Simulation summary

Calculations on the gas-phase fragmentation of SiHFBr⁺ to F⁺ and neutral SiHBr with ωB97M-V//ωB97X-D3(BJ) (remark: not checked against measurements) yield a dissociation energy at 0 K of 14.56 eV.
Calculations on an ordered monolayer of the alcohol C8H18O (R-OH → RO* + H*, R = octyl, H* on a surface anion) on bare anatase TiO2(101) (5.17 molecules per nm², 2 per cell) with optB88-vdW on rev-vdW-DF2 geometries (remark: this kind of calculation missed its lab check; such changes were mostly too negative; protons moved, so the layer isn't quite the equation's product) yield a change in work function on coating (the step in the vacuum level, with no band bending) of -1.78 eV.